Computed values

Compound	Space group	Theory	Volume [Å³ per atom]
BiInSb2Te6	R3m	r2SCAN+D3(BJ)	33